compound	space group	case	theory	remark	result
ZnSiAsSb	-	(11-20) surface slab, slab thickness of about 8 Å, indexed in the ordered cell, As atoms nearest the surface replaced with P	HSE06+D3(BJ)	-	ionization potential 5.37 eV
CrB-type nickel monoboride	-	-	GGA-PBE	-	density of states within about 0.2 eV of the Fermi level 0.281 states/eV per atom; mean Fermi velocity 4.835 10⁵ m/s
CsRbPtCl3Br3	R3m	-	GGA-PBE	-	elastic constant C44 4.47 GPa; highest zone-centre vibration of the computed cell 302.2 cm⁻¹; energy of mixing from Rb2PtCl3Br3 and Cs2PtCl3Br3 in the R3m structure 1.940 meV/atom
Mg4Zn2S3Te3	Cm, no. 8	-	r2SCAN+rVV10+SOC	doubtful: it includes the strain energy of another functional's geometry	energy of mixing from Mg2STe and Zn2STe in the P3m1 structure 9.336 meV/atom
tantalum diphosphide	C2/m, no. 12	(100) face, film thickness 3.9 Å	GGA-PBE	-	work function 4.17 eV
W4SeS7	R3m	sheet, 1 layer	HSE06@PBE	doubtful	electron affinity 3.47 eV
Sc5InN6	C2/m, no. 12	(100) face, film thickness 14.3 Å	GGA-PBEsol	-	surface energy 2.86 J/m²
WSeTe	P-6m2	neutral Te-on-Se antisite, under -0.5% of biaxial strain in the (0001) plane, 24-atom cell, from the pure elements	rev-vdW-DF2	-	formation energy 0.72 eV
LaYNb2O8	C2	-	GGA-PBE	-	lattice constant a 7.320 Å; lattice constant b 11.38 Å; lattice constant c 5.217 Å
nickel phosphorus trisulfide	-	neutral P vacancy (VP) in a sheet, simulation box of 30 atoms	LDA	doubtful	work function 5.35 eV
TaNb2CN2	Imm2, no. 44	(010) face, film thickness 8.8 Å	LDA	doubtful: it includes the strain energy of another functional's geometry	surface energy 1.83 J/m²
PaPt3	P63/mmc	(0001) surface, 10.1 Å film	GGA-PBEsol	-	density of states within about 0.2 eV of the Fermi level 0.694 states/eV per atom